Calculated properties

Task: estimate the DFT-HSE06 result for the (010) surface plane of AgLa2Mg4Pt (Amm2, orthorhombic) (6.6-Å-thick slab).
Answer: work function φ 3.17 eV

Task: estimate the DFT-r2SCAN result for the (10-10) surface plane of AsCrTi (P-62m, hexagonal) (11.4-Å-thick slab) (remark: doubtful).
Answer: work function φ 4.04 eV

Q: What does r2SCAN+D3(BJ)+SOC give for the (001) surface plane of AsBiSr (Cmcm, orthorhombic) (6.5-Å-thick slab)?
A: The work function φ is 3.48 eV.

Task: estimate the DFT-r2SCAN result for the (11-20) surface plane of B4TaV (P6/mmm, hexagonal) (6.1-Å-thick slab).
Answer: work function φ 5.04 eV

Task: estimate the r2SCAN+rVV10 result for the (100) surface plane of AlNi7 (I4/mmm, tetragonal) (3.5-Å-thick slab).
Answer: work function φ 4.89 eV

Task: estimate the DFT-HSE06 result for the (010) surface plane of CoSn4 (Ccce, orthorhombic) (17.2-Å-thick slab).
Answer: work function φ 4.31 eV

Q: What does DFT-HSE06 give for a (101) film of Pd4Si (about 9 Å thick, with Au for the outermost Pd)?
A: The work function φ is 4.80 eV.

Q: What does r2SCAN+D3(BJ) give for a sheet of NbW3S8 (Pm) (1 layer)?
A: The work function φ is 5.92 eV.